DFT results

Within DFT-r2SCAN, a Si dangling-bond defect (one Ge, one O and one Si neighbor) after H addition near the boundary between HfO2/SiO2 and Si0.5Ge0.5(001) strained to the Si lattice parameter (0.6 Å into the Si0.5Ge0.5 from interface 1, its upper (001) face against SiO2) (remark: one site in one model; a lower structure may be missing; includes a wider rearrangement of the stack; the same calculation in HSE06 missed its lab check) is found to have a binding energy (positive if bound) relative to interstitial H 6.7 Å into the Si0.5Ge0.5 (Fermi level at the VBM of Si0.5Ge0.5) of 2.60 eV.